Calculated properties

formula; symmetry; system; theory; remark; result
Ru3Ir5; Amm2; +2.4% biaxial strain in the (001) plane, other dimensions held; DFT (r2SCAN); -; "energy relative to the unstrained cell 40.25 meV/atom; mean in-plane stress, positive in tension 18.20 GPa"
SnC; R3m; +1.5% biaxial strain in the (0001) plane; DFT (r2SCAN); doubtful: it includes the strain energy of another functional's geometry; energy relative to the unstrained cell 14.66 meV/atom
orthorhombic ordered Cd0.5Hg0.5S; #25; -3% biaxial strain in the (100) plane; PET-OMat-S (machine-learned potential); -; "energy relative to the unstrained cell 12.26 meV/atom; mean in-plane stress, positive in tension -2.457 GPa"
trigonal ordered Sn0.25Ge0.75; #156; -1.2% uniaxial strain along [0001]; DFT-PBEsol; -; "energy relative to the unstrained cell 1.483 meV/atom; uniaxial stress, positive in tension -1.388 GPa"
monoclinic ordered MoS0.75Te1.25; #6; +3% biaxial strain in the (001) plane; PBE+D3(BJ); -; "energy relative to the unstrained cell 20.94 meV/atom; mean in-plane stress, positive in tension 5.068 GPa"
tetragonal LuCu4Al8; #139; +1% biaxial strain in the (001) plane; PET-MAD-S 1.6 (machine-learned potential); -; "energy relative to the unstrained cell 1.882 meV/atom; mean in-plane stress, positive in tension 2.024 GPa"
monoclinic In2Si2O7; #12; +1% biaxial strain in the (001) plane; DFT-PBEsol; -; "energy relative to the unstrained cell 1.435 meV/atom; mean in-plane stress, positive in tension 2.020 GPa"
tetragonal Ba3ZrSn2O9; #123; +1% uniaxial strain along [001], other dimensions held; PET-OMat-S+D3(BJ) (machine-learned potential); -; "energy relative to the unstrained cell 1.212 meV/atom; uniaxial stress, positive in tension 2.621 GPa"
rhombohedral InGa4AlP6; #146; +1% biaxial strain in the (0001) plane; GFN1-xTB (tight binding); -; "energy relative to the unstrained cell 2.190 meV/atom; mean in-plane stress, positive in tension 1.505 GPa"
tetragonal Ba2SnTiO6; #123; +1% biaxial strain in the (110) plane, other dimensions held; DFT-PBE; -; "energy relative to the unstrained cell 2.743 meV/atom; mean in-plane stress, positive in tension 3.412 GPa"
rhombohedral Lu2S3; #167; -1% uniaxial strain along [11-20]; SevenNet-0 (machine-learned potential); -; "energy relative to the unstrained cell 0.492 meV/atom; uniaxial stress, positive in tension -0.664 GPa"
Hf3ZrO8; P1; +1.5% biaxial strain in the (001) plane, other dimensions held; MACE-MPA-0 (machine-learned potential); -; "energy relative to the unstrained cell 8.231 meV/atom; mean in-plane stress, positive in tension 7.490 GPa"
monoclinic Co10Pd5Ni; #6; +2% uniaxial strain along [001]; EAM (force field); -; "energy relative to the unstrained cell 2.858 meV/atom; uniaxial stress, positive in tension 3.665 GPa"
monoclinic CaScGa8; #12; +1.5% shear strain between [001] and [010]; DFT-PBEsol; -; "energy relative to the unstrained cell 0.286 meV/atom; shear stress 0.322 GPa"
ordered Hf0.4Zr0.6S2; -; free-standing 2D crystal, -1.2% biaxial strain in its plane; DFT-PBE; -; "energy relative to the unstrained cell 3.268 meV/atom; mean in-plane stress, positive in tension -1.151 N/m"
Sb2S3; R-3m; -1.5% biaxial strain in the (0001) plane, other dimensions held; r²SCAN+D3(BJ); doubtful: it includes the strain energy of another functional's geometry; energy relative to the unstrained cell 7.172 meV/atom
tetragonal Hf2GeSiO8; #82; +1.5% biaxial strain in the (110) plane; MACE-MPA-0 (machine-learned potential); -; "energy relative to the unstrained cell 5.125 meV/atom; mean in-plane stress, positive in tension 5.220 GPa"
In6PAs5; Cm; -3% biaxial strain in the (100) plane; GFN1-xTB (tight binding); -; "energy relative to the unstrained cell 8.015 meV/atom; mean in-plane stress, positive in tension -1.559 GPa"
crednerite CuMnO2; -; +3.6% shear strain between [001] and [010]; MACE-MPA-0 (machine-learned potential); not the ground state; "energy relative to the unstrained cell 1.117 meV/atom; shear stress 0.821 GPa"
tetragonal Mg3ZnS2Se2; #139; +1.5% uniaxial strain along [100]; MACE-MPA-0 (machine-learned potential); -; "energy relative to the unstrained cell 1.352 meV/atom; uniaxial stress, positive in tension 1.487 GPa"
MoReS4; -; free-standing 2D crystal, +2.4% biaxial strain in its plane; MACE-MPA-0 (machine-learned potential); -; "energy relative to the unstrained cell 21.02 meV/atom; mean in-plane stress, positive in tension 4.407 N/m"
orthorhombic Co2Ni5; #71; +2% uniaxial strain along [100]; MEAM (force field); -; "energy relative to the unstrained cell 3.112 meV/atom; uniaxial stress, positive in tension 4.412 GPa"
PbCdGeS4; I-4; +2.4% biaxial strain in the (001) plane, other dimensions held; PET-OMat-S (machine-learned potential); -; "energy relative to the unstrained cell 6.098 meV/atom; mean in-plane stress, positive in tension 1.351 GPa"
hexagonal TiCoGe; #189; +1.6% biaxial strain in the (0001) plane; MACE-MPA-0 (machine-learned potential); -; "energy relative to the unstrained cell 3.655 meV/atom; mean in-plane stress, positive in tension 2.485 GPa"